First-principles data

Gd₂SCl₄ (#15)
functional: DFT (PBEsol)
volume: 22.9 A^3/atom

FeNi5 (Amm2), neutral Fe vacancy, 36-atom cell, Fe-rich
functional: DFT (PBEsol)
energy of formation: 1.89 eV